When O12Si4Sr2Th (space group P4/nbm, tetragonal) is calculated with GGA-PBEsol, the formation energy per atom is -3.1 eV atom⁻¹.
We ran r²SCAN on S2Ta (space group P6_3/mmc, hexagonal) (without spin polarization) and found that its mass per unit volume is 6.66 g/cm³, its energy of cohesion is 5.82 eV atom⁻¹ and its N(E_F) is 0.769 per eV per atom. Experiment gives S2Ta (hexagonal, P63/mmc) a density of 6.86 g/cm³. Experiment gives S2Ta (phase not stated) a cohesive energy of 5.87 eV per atom.